Crystal, Space group, System, Method, Result
tetragonal ordered W0.4Mo0.6, I4/mmm, (114)-oriented surface, r2SCAN, electron work function 3.99 eV
monoclinic TiIn4O8, C2/m, (20-1)-oriented surface, r2SCAN, surface energy 0.92 J m-2